Simulation summary

At the RPBE level, Mg3Pd6Ga2Sb(001) in #139 shows a RPBE-calculated chlorine adsorption energy ΔE_Cl* of -0.01 eV.